Calculated properties

orthorhombic O7 Sb2 Si2 (No. 43) by r²SCAN, static, by perturbation theory => largest static d for like polarisations 2.41 pm/V, powder-averaged static d 1.41 pm/V
triclinic (PH4)Cl·3HF (No. 1) by r²SCAN, static, by perturbation theory => largest static d for like polarisations 1.65 pm/V, powder-averaged static d 0.92 pm/V
SnP2Se3S3 (R3) by r²SCAN, static, by perturbation theory => largest static d for like polarisations 70.34 pm/V, powder-averaged static d 49.78 pm/V
rhombohedral B1 O3 P1 (No. 146) by r²SCAN, static, by perturbation theory => largest static d for like polarisations 1.32 pm/V, powder-averaged static d 0.92 pm/V
Cs8Zn3BeTi4O16 (I-4) by r²SCAN, static, by perturbation theory => largest static d for like polarisations 6.13 pm/V, powder-averaged static d 4.49 pm/V